First-principles data

Zr3Sb4 (I4/mmm), niobium incorporated on the zirconium sublattice (14-fold site), 1/15 substitution / r2SCAN / lattice constant a 3.841 Å / lattice constant c 22.36 Å / mean distance from the doped site to its 14 nearest neighbours 3.348 Å / change in volume per atom -1.098 %
Ti2PdGe2 (P4/mbm) / PBEsol / elastic constant C33 198.4 GPa / elastic constant C44 105.6 GPa / highest zone-centre vibration of the computed cell 319.8 cm⁻¹ / Poisson's ratio (Hill average) 0.272 / longitudinal speed of sound in a polycrystal 5.928 km/s / transverse speed of sound in a polycrystal 3.316 km/s